Calculated properties

Calculations on an N dangling bond (backed by two Si) near the interface of nitrided SiO2 on Si0.75Ge0.25(110) strained to Si (z = 0.2 Å into Si0.75Ge0.25, with z = 0 at interface 2) with HSE06 (remark: one site in one model; shallow levels aren't counted; the defect moves or rebonds away from this site) yield a stable charge with the Fermi level at the VBM of Si0.75Ge0.25 of 1 e and a stable charge with the Fermi level at the CBM of Si0.75Ge0.25 of 0.00 e. Calculations on a near-interface Ge vacancy in a pseudomorphic Si0.75Ge0.25/Si(001) heterostructure (z = 7.6 Å into Si0.75Ge0.25, with z = 0 at interface 1, site surrounded by 2 Ge and 2 Si nearest neighbours) with r²SCAN (remark: one site in one model; shallow levels aren't counted; a nearby site is lower; a lower state of another sort isn't counted) yield a stable charge with the Fermi level at the VBM of Si0.75Ge0.25 of 0.00 e and a stable charge with the Fermi level at the CBM of Si0.75Ge0.25 of -2 e.